Calculated properties

| crystal | symmetry | case | theory | result |
|---|---|---|---|---|
| cubic Sr₃MgP | #221 | - | MN15-L | density of states N(E) averaged over approximately EF ± 0.4 eV 0.943 states/eV per atom |
| rhombohedral MgPt₃Ga₃ | #148 | - | DFT (PBEsol) | density of states N(E) averaged over approximately EF ± 0.4 eV 0.264 states/eV per atom; Hill shear modulus 56.47 GPa; VRH-averaged elastic modulus E 150.4 GPa; C11 225.1 GPa; C12 108.8 GPa; C13 110.0 GPa |
| α-SnO | P4/nmm | Mo substituting for Sn, 1 in 16 | rVV10 | density of states N(E) averaged over approximately EF ± 0.4 eV 0.142 states/eV per atom; spin polarization near the Fermi level 65.27 %; cell spin magnetic moment 3.914 Bohr magnetons |
| rhombohedral Mn₂Co₄AlGe | #166 | - | DFT (PBEsol) | density of states N(E) averaged over approximately EF ± 0.4 eV 0.476 states/eV per atom; spin polarization near the Fermi level 73.32 %; largest local spin magnetic moment μ_spin 2.776 Bohr magnetons |
| tetragonal FeNi₆Zn | #123 | neutral H in an interstitial position, cell size N_atoms = 32 | r2SCAN meta-GGA | density of states N(E) averaged over approximately EF ± 0.4 eV 0.600 states/eV per atom; spin polarization near the Fermi level -49.43 %; cell spin magnetic moment 25.21 Bohr magnetons; largest local spin magnetic moment μ_spin 3.107 Bohr magnetons |
| triclinic Hf₈CN₅ | #1 | - | DFT (PBEsol) | density of states N(E) averaged over approximately EF ± 0.4 eV 0.462 states/eV per atom |
| orthorhombic UScS₃ | #63 | - | r2SCAN meta-GGA | density of states N(E) averaged over approximately EF ± 0.4 eV 0.515 states/eV per atom; spin polarization near the Fermi level 77.13 %; largest local spin magnetic moment μ_spin 2.297 Bohr magnetons |
| tetragonal BaIrPdIn₂ | #129 | neutral In vacancy (4-fold site), cell size N_atoms = 30 | DFT (PBEsol) | density of states N(E) averaged over approximately EF ± 0.4 eV 0.503 states/eV per atom |